{"compound": "tungsten-doped α-Ga2O3 (R-3c), 6.25% Ga-site substitution, 2.6×10²¹ cm⁻³", "system": "periodic charge-neutral doping, pristine r2SCAN lattice constants, SOC not included", "method": "HSE06 on r2SCAN geometries", "remark": "not checked against measurements", "theoretical mean energy of the majority-spin W d level in the gap relative to the VBM [eV]": 3.73, "theoretical low-energy edge of the majority-spin tungsten d level in the forbidden gap, referenced to the valence band top [eV]": 3.65, "theoretical top of the majority-spin W d impurity band in the band gap, measured from the valence band maximum [eV]": 3.85, "occupancy of the majority-spin in-gap W d level [%]": 100, "W weight of the majority-spin W d level in the band gap [%]": 78}